Calculated properties

HSE06 hybrid DFT run on diamond cubic Si, B_Si–Siᵢ, charge 0, spin 1/2, about Cs symmetry, nucleus: Si with 4 Si at 2.35 to 2.36 Å, 5.61 Å from the atom with the most spin, mean of 2 alike (remark: this charge is never the stable one; the isotropic part lacks core polarization) finished: ²⁹Si A-tensor principal component of least magnitude = -20.3 MHz, intermediate-magnitude principal value of the ²⁹Si hyperfine tensor = -20.9 MHz, ²⁹Si principal hyperfine coupling constant of largest magnitude = -27.4 MHz